When NbMoCN (space group P-6m2) (4 + 4 superlattice) is calculated with vdW-DF, the theoretical bandgap is 0.00 eV. We ran BLYP on Ti4CrWAl2Ga2 (space group P2/m) ((2,2) superlattice) and found that its theoretical bandgap is 0.00 eV.